Simulation summary

rhombohedral GaInS2 (R3m); r2SCAN+D3(BJ)-ATM; V/N 24.0 Å3/atom
ilmenite-type zinc metagermanate (R-3); PBE; computed E_gap 2.09 eV